Formula & Symmetry & Case & Method & Result & experimental value \\
\hline
tetragonal CsHS & I4mm, No. 107 & - & PBE0 & calculated smallest direct gap 4.684 eV & - \\
orthorhombic PbCd3Se3Te & Pmm2, No. 25 & - & B3LYP & calculated smallest direct gap 2.714 eV & - \\
tetragonal ordered CuIn0.5Ga0.5S2 & I-4, No. 82 & under +1.8% shear between [001] and [110] & HSE06 & calculated smallest direct gap 1.692 eV; energy relative to the unstrained cell 0.910 meV/atom; shear stress 0.800 GPa & - \\
triclinic HgAsAlSeTe3 & P1, No. 1 & - & PBEsol & calculated smallest direct gap 0.680 eV & - \\
Zn2HgSTe2 & Imm2 & - & evGW0@r2SCAN & calculated smallest direct gap 1.259 eV & - \\
tetragonal In2GaP3 & I-4m2, No. 119 & - & DD-r2SCANH & calculated smallest direct gap 1.630 eV & - \\
orthorhombic ordered InAs0.4Sb0.6 & Imm2, No. 44 & - & HISS & calculated smallest direct gap 0.475 eV & InAs0.4Sb0.6 (alloy, F-43m): optical gap = 0.1 eV (298 K, approximate composition of gap minimum; may be raised by Moss-Burstein shift, optical absorption) \\
Rb5AuI4 & I4/mmm & +1% biaxial strain in the (001) plane & HISS & calculated smallest direct gap 3.555 eV & - \\